With SevenNet-0 (machine-learned potential), we obtain for AlBa3BiCa3O2 (P-4m2, no. 115) an atomic volume of 29 Å^3/atom.